First-principles data

Q: What does r2SCAN+rVV10 give for AgHgPaBr6 in P-31c?
A: The band centre from the valence band top (filled shells, Pa 5f) is -2.07 eV, the electrons per atom (filled shells, Br 4p) is 5.2 and the band centre from the valence band top (filled shells, Br 4p) is -2.67 eV.

Q: What does r2SCAN+rVV10 give for NpCsTeSe in R3m?
A: The band centre from the valence band top (filled shells, Te 5s) is -10.78 eV, the electrons per atom (filled shells, Te 5p) is 4.7, the band centre from the valence band top (filled shells, Te 5p) is -2.25 eV, the electrons per atom (filled shells, Se 4p) is 4.8 and the band centre from the valence band top (filled shells, Se 4p) is -2.79 eV.